1. MgO [Fm-3m], Pd_Mg center, net charge +2 e: PBEsol Pd–O distance to the 6 nearest O neighbors 2.02 Å, Pd–O bond-stretching force constant (6 nearest O neighbours) 9.9 eV/Å²